| crystal | symmetry | theory | remark | energy of mixing from HgS and ZnS in the P3221 structure [meV/atom] |
|---|---|---|---|---|
| Hg1 S6 Zn5 | #1 | PET-MAD-S 1.6+D3(BJ) (machine-learned potential) | doubtful: the cell and its end members may not have kept one structure | 28.91 |